Simulation summary

PBEsol run on tetragonal YAlSi [I4₁md, #109] finished: energy of formation = -0.65 eV per atom
PET-MAD-S 1.6 (machine-learned potential) run on cubic Mg₃BePo₄ [P-43m, #215] finished: energy of formation = -0.58 eV per atom
r²SCAN run on cubic Mo₁₂NiPtGa₂ [Fm-3, #202] finished: energy of formation = -0.10 eV per atom
PBEsol run on orthorhombic Mg₂SnO₄ [Pbam, #55] finished: energy of formation = -2.31 eV per atom
rSCAN run on monoclinic Ni₅Pd₃B₄ [Cm, #8] (remark: doubtful: it includes the strain energy of another functional's geometry) finished: energy of formation = -0.17 eV per atom
PBEsol run on WFePt2 [P4/mmm] finished: energy of formation = -0.23 eV per atom
HSE06 run on orthorhombic ScNbPt₂Sn₂ [Pmn2₁, #31] (remark: doubtful: it includes the strain energy of another functional's geometry) finished: energy of formation = -1.02 eV per atom
PBEsol run on tetragonal Pd₇ZnSb₂As₂ [I4/mmm, #139] finished: energy of formation = -0.34 eV per atom
HSE06 run on orthorhombic Ga₂Al₃As₃Sb₂ [Imm2, #44] finished: energy of formation = -0.41 eV per atom
PET-MAD-S 1.6 (machine-learned potential) run on monoclinic Al₆NP₃As₂ [Pm, #6] finished: energy of formation = -0.67 eV per atom
HSE06 run on trigonal NiBiTe [P3m1, #156] (remark: doubtful: it includes the strain energy of another functional's geometry) finished: energy of formation = -0.22 eV per atom
r²SCAN run on monoclinic Pt₃Ni₇ [C2/m, #12] finished: energy of formation = -0.09 eV per atom [experiment: Pt0.3Ni0.7 (alloy, Fm-3m): formation enthalpy = -7.811 kJ/mol, or -0.08096 eV/atom (298 K, solid solution, from solid Pt and Ni)]